Calculated properties

According to transition-state theory with Eckart tunneling on PBE0-D3(BJ)//ωB97X-D3(BJ), the gas-phase addition MoOCl4 + HBr → Mo(OH)BrCl4 (remark: not checked against measurements; may be far slower at low pressure) has a log10 of the rate constant in cm³ molecule⁻¹ s⁻¹ (100 °C, high-pressure limit) of -26.0, a log10 of the rate constant in cm³ molecule⁻¹ s⁻¹ (200 °C, high-pressure limit) of -23.4, a log10 of the rate constant in cm³ molecule⁻¹ s⁻¹ (300 °C, high-pressure limit) of -21.6 and a log10 of the rate constant in cm³ molecule⁻¹ s⁻¹ (400 °C, high-pressure limit) of -20.3.
At the DFT-HSE06 level, Re on Sc's site in cubic Sc2O3 in Ia-3 (on the 8a site with 6 O neighbours at a mean 2.12 Å) (remark: a charge may not be stable) shows a lowest stable charge of -2 e.
According to r²SCAN on r²SCAN+rVV10 geometries, a surface Ga atom (bonded to 3 N, and to Mo of the adsorbate; level with the adsorbate-free surface's top heavy atom) beside intact adsorbed Mo(CO)6 on GaN(10-10) (clean surface) (adsorbate coverage of 1.01 per nm²) has a Bader charge of Ga (ground state) of 1.48 e and a Bader charge of Ga (with the core hole, counting its charge) of 1.60 e.
According to PBEsol on HSE06 geometries, a hafnium–zirconium defect pair (Hf_Si–Zr_Si) in α-quartz SiO2 (q = -1, S = 1/2, approximately C1 symmetry) (remark: a lower, rearranged state exists) has a net spin on all the Hf atoms of 0.21 electrons, a net spin on all the O atoms of 0.35 electrons, a net spin on all the Si atoms of 0.02 electrons and a net spin on all the Zr atoms of 0.41 electrons.
At the HSE06+D3(BJ) level, an O vacancy near the interface of amorphous SiO2 on monolayer MoS2 (5.5 Å into the amorphous SiO2 from interface 2, at a site bonded to 2 Si) (remark: one site in one model; shallow levels aren't counted) shows a stable charge across the gap of monolayer MoS2 of 0.00 e.
At the r²SCAN+rVV10 level, wurtzite-type AlN with zinc substituted on 16.7% and germanium on 16.7% of the cation sites (0 GPa, one Al32Zn8Ge8N48 quasirandom supercell, lowest of the unconstrained ferroelectric switching paths found, 48 formula units) shows a volume per cation site (at the transition state) of 21.89 Å³, a c/a ratio (at the transition state) of 1.637 and a calculated band gap (at the transition state) of 2.16 eV.
According to optB88-vdW on rev-vdW-DF2 geometries, an ordered monolayer of the carboxylic acid C7H6O2 (R-COOH → RCOO* + H*, R = phenyl, H* on a surface anion) on clean (1-102) facet of α-phase Al2O3 (2.74 molecules/nm², 2 per cell) (remark: this kind of calculation missed its lab check; such changes were mostly too negative) has a change in work function on coating (the step in the vacuum level, with no band bending) of -1.11 eV.
According to LAK with a full core hole on r²SCAN geometries, an O atom (of a hydroxyl; neighbours Zn at 2.02 Å (which has 4 O), Zn at 2.08 Å (4 O), In at 2.46 Å (5 O); H at 0.989 Å; 0.99 Å from the defect) at interstitial H (charge +1; as a hydroxyl; nearest metals Zn at 2.2 Å, Zn at 2.4 Å, Ga at 2.4 Å, In at 2.7 Å and Zn at 2.8 Å) in a-InGaZnO (In:Ga:Zn = 1:3:6) (remark: such values missed their lab check; a learned potential made the glass) has a shift of the onset of the O K-edge absorption (relative to the same atom without the defect) of 1.54 eV and a shift of the centroid of the O K-edge absorption (relative to the same atom without the defect) of 0.90 eV.
According to HISS, an S vacancy with added NH near the interface of amorphous HfO2 on single-layer MoS2 (1.5 Å inside the MoS2 monolayer, measured from interface 1) (remark: one site in one model; the passivant doesn't stay bonded at the defect; includes a wider rearrangement of the stack; not checked against measurements) has a binding energy (positive if bound) relative to a free NH radical (charge +1 before and after) of 6.88 eV, a binding energy (positive if bound) relative to a free NH radical (charge 0 before and after) of 6.49 eV, a binding energy (positive if bound) relative to a free NH radical (Fermi level at the VBM of monolayer MoS2) of 6.96 eV, a binding energy (positive if bound) relative to a free NH radical (Fermi level at mid-gap of monolayer MoS2) of 6.49 eV and a binding energy (positive if bound) relative to a free NH radical (Fermi level at the CBM of monolayer MoS2) of 5.29 eV.
According to r²SCAN-D4/SMD//B3LYP-D4, aqueous Sn–O hydrolysis (cluster: Sn(OH)3-OSn(OH)3, model for: SnO2, reagent: H2O, assisting species: NH3) (reactants plus 3 explicit H2O, etchant conc. 1 M, hydrolysis route) (remark: this method missed its lab check; the change with temperature is unreliable; the metal has fewer neighbors than in many solids, so may react far more easily than its film; the metal may hold too few waters; ωB97M-V's barriers on metals are below measured ones; forms with a further bridge, which can be much lower, were left out) has a log10 of the Eyring rate per bond in s⁻¹ (80 °C, 1 mol/L of etchant) of 5.7.
According to r²SCAN+rVV10 on r²SCAN geometries, the recoil ejection of H from the surface of H-capped Si(110) (one H per top Si) after extra H uptake of 9.6 per nm² (H knocked outward at 0° to the surface normal, no atom higher, 1 H-Si bond to the substrate, 1.25 nm² supercell at 0 K) (remark: the same calculation in r2SCAN missed its lab check on differences between elements' cohesive energies) has a frozen-atom removal energy (to take neutral H far away with every atom frozen) of 3.73 eV.
According to HSE06 ΔSCF on r²SCAN geometries, an In atom (with a share of the trapped electrons; neighbours O at 2.08, 2.09 and 2.10 Å; nearest metal Zn at 2.60 Å; 1.22 Å from the defect) at an O vacancy (charge 0; the missing O was bonded to 1 In and 2 Zn; nearest metals In at 1.2 Å, Zn at 1.8 Å, Zn at 1.8 Å, In at 3.4 Å and Zn at 3.5 Å) in In-Zn-O in the amorphous phase (In:Zn at. ratio 1:1) (remark: not checked against measurements; a learned potential made the glass) has a core-level In 3d binding-energy shift (relative to its element's mean in the defect-free film) of -0.24 eV.
According to DFT-PBEsol, the solute element Fe at the (111)-oriented free surface of Pt in Fm-3m ((332) vicinal, no reconstruction, step B (close-packed, triangular microfacet), 12.8 Å terraces, Fe_ad on the terrace (fcc hollow), 1 Fe/8.3 Å of step) has a height above the unrelaxed terrace of 1.76 Å and a shortest Fe-Pt distance of 2.37 Å.
According to RPBE//rev-vdW-DF2, adsorbed SiH3Cl on Si-terminated TaSi2(10-12) carrying 9.2 pre-adsorbed Cl per nm² (surface cell area 1.53 nm²) (remark: the same calculation in rev-vdW-DF2 missed its lab check on clean surfaces; the surface itself rearranges; the layer rearranges into a lower form than its reference; may include a further rebuilding of the surface; the layer is metastable) has an adsorption energy (negative if bound) of 0.13 eV.
At the DFT-r2SCAN level, orthorhombic antipolar Hf0.5Zr0.5O2 (space group No. 61, Pbca) containing lanthanum on 12.5% of its cation sites and charge-balancing oxygen vacancies on 3.12% of its O sites (0% biaxial strain relative to the polar phase's (001) plane, lowest-energy orientation for this phase, one Hf14Zr14La4O62 SQS cell) (remark: not checked against measurements) shows a shortest edge of the pseudocubic cell of 5.125 Å, a middle edge of the pseudocubic cell of 5.164 Å and a longest edge of the pseudocubic cell of 5.308 Å.
According to HSE06 on r²SCAN geometries, Te-substituted GaP (F-43m, P-site dopant fraction 6.25%, dopant concentration 1.5×10²¹ cm⁻³) (neutral dopants in a periodic supercell, undoped r2SCAN lattice parameters, without SOC) (remark: not checked against measurements; the sampled k-points may miss some valleys) has a Fermi level above the conduction band edge (undoped host with as many electrons in jellium) of 0.354 eV.
According to HSE06 on r²SCAN geometries, Si-site Al at the Si core of the 90° Lomer dislocation in SiC in F-43m (Burgers vector 1/2⟨110⟩, line along ⟨110⟩, glide plane (001), core structure: 5/7 ring, one defect per 12.3 Å of line) (remark: not checked against measurements; the crystal between the cell's cores is strongly sheared) has a most stable charge state (at the core, Fermi level at mid-gap) of -1 e and a most stable charge state (in the bulk, Fermi level at mid-gap) of -1 e.
At the DFT-HSE06 level, Mn on Ti's site in rutile TiO2 in P42/mnm (charge 0, spin 3/2, about D2h symmetry, nucleus: O with 1 Mn at 1.93 Å and 2 Ti at 1.94 to 1.99 Å, 1.93 Å from the atom with the most spin, mean of 2 alike) shows a principal ¹⁷O hyperfine value (smallest in size) of -0.26 MHz, a principal ¹⁷O hyperfine value (middle in size) of 1.36 MHz, a principal ¹⁷O hyperfine value (largest in size) of 7.83 MHz and a core-polarization part of the isotropic ¹⁷O hyperfine coupling of -0.78 MHz.
According to r²SCAN+rVV10//rev-vdW-DF2, the loss of one O atom from adsorbed HCOOH to the Ru(0001) surface, leaving CHOH* and O*, at a PF3 precoverage of 2.9 per nm² (surface cell area 1.02 nm²) (remark: the same calculation in rev-vdW-DF2 missed its lab check on clean surfaces' barriers) has an activation barrier from the adsorbed reactant of 0.77 eV and an energy of the transition state less that on the clean surface, both relative to the gas of 0.10 eV.
According to DLPNO-CCSD(T)/CBS//B3LYP-D4 plus ωB97M-V/SMD solvation, the aqueous cleavage of the Si-N bond of SiF3-N(SiH3)2 (a cluster model of silicon nitride) by HF (no further explicit waters, etchant at 1 mol/L, associative path) (remark: this method missed its lab check; ωB97M-V's Si-N barriers are far below those from measured etch rates) has a Gibbs energy barrier at 25 °C (largest rise from the reactants or any minimum reached first) of 107.8 kJ/mol and a log10 of the Eyring rate per bond in s⁻¹ (25 °C, 1 mol/L of etchant) of -6.1.
At the HISS level, a Si dangling bond (backed by two Si and one Ge, a centre of the Pb family) with added O near the interface of Si0.75Ge0.25(001)/SiO2 interface with Si0.75Ge0.25 pseudomorphically strained to Si (Si0.75Ge0.25 side of interface 1, d = 0.9 Å) (remark: one site in one model; the site was built around H, so may be tight; a lower structure may be missing; the passivant also bonds to other atoms; includes a wider rearrangement of the stack; its rebonding leaves an atom further out short of a bond; not checked against measurements) shows a passivation reaction energy (negative if exothermic) exchanging atoms with O2 molecules (Fermi level at mid-gap of Si0.75Ge0.25) of -5.02 eV and a passivation reaction energy (negative if exothermic) from H2O, releasing H2 (Fermi level at mid-gap of Si0.75Ge0.25) of -2.26 eV.
According to rev-vdW-DF2, the band of the Ge-H stretch of GeH bonded to three Si (one mode per cell) at the reacting site after the step Si-H* + MoO2Cl2 → Si-MoO2Cl* + HCl on Si0.5Ge0.5(100)-(2×1), with one H on each dimer atom (1.2 nm² cell) (remark: not checked against measurements; one random arrangement of the alloy; the product may have lower forms) has an infrared intensity (per cell, field normal to the surface) of 7.4 km/mol.
At the optB88-vdW//rev-vdW-DF2 level, MoOF4 adsorbed on Zn-precovered Mo(110) with 14.3 Zn atoms per nm² (surface cell area 1.12 nm²) (remark: the same calculation in rev-vdW-DF2 missed its lab check on clean surfaces) shows an adsorption energy (negative if bound) of -1.40 eV.
At the DFT-r2SCAN level, a Zn atom (bonded to 4 O; 3.61 Å from the defect) at an O vacancy (charge 0; the missing O was bonded to 2 Ga and 1 Zn; nearest metals Ga at 1.7 Å, Zn at 1.7 Å, Ga at 2.4 Å, Ga at 3.2 Å and Ga at 3.5 Å) in Ga-Zn-O in the amorphous phase (Ga:Zn at. ratio 2:1) (remark: such values missed their lab check; a learned potential made the glass) shows a quadrupole coupling C_Q of ⁶⁷Zn of -17.1 MHz and a field-gradient asymmetry η of 0.55.